Simulation summary

Within rev-vdW-DF2, the bond-breaking step that turns adsorbed SiF<sub>3</sub> into adsorbed SiF<sub>2</sub> plus fluorine adatom on Si/Ti-terminated Ti<sub>5</sub>Si<sub>3</sub>(0001) (remark: the program warned about an electronic state) is found to have a stretched Si-F bond length in the TS geometry (bond breaking) of 2.37 Å, an abs(ν<sub>imag</sub>) at the TS, rigid slab of 55 1/cm, a net charge on the adsorbate at the saddle point (Bader partitioning) of -0.80 e and a ZPE(TS) − ZPE(reactant state) of -0.04 eV.